Ag4S3 (No. 141)
functional: r2SCAN meta-GGA
V/N: 24.2 Å^3/atom

In4PbGe3Te4 (Pm)
functional: r²SCAN+D3(BJ)
V/N: 32.8 Å^3/atom